Simulation summary

Calculations on interstitial N in bixbyite In2O3 (Ia-3) (net spin 1 μB at charge +2 and 2 μB at charge +1) with HSE (remark: one vibration describes it poorly; from an extrapolated curve; such values missed their lab check) yield a HR factor, q = +2, starting at the q = +1 geometry of 37 and a HR factor, q = +1, starting at the q = +2 geometry of 55. With DD-r2SCAN, we obtain for Al on Si's site next to C on Si's site in alpha-quartz SiO2 (P3221) (net spin 1 μB at charge 0 and 0 μB at charge -1) (remark: one vibration describes it poorly; such values missed their lab check) a HR factor, q = 0, starting at the q = -1 geometry of 66, an energy of the effective phonon mode at charge 0, 1D configuration coordinate for the 0/-1 transition of 30 meV, a HR factor, q = -1, starting at the q = 0 geometry of 36, an energy of the effective phonon mode at charge -1, 1D configuration coordinate for the 0/-1 transition of 70 meV and a photoluminescence linewidth at 0 K for recombination of a conduction-band electron with the defect in charge state 0 of 0.53 eV.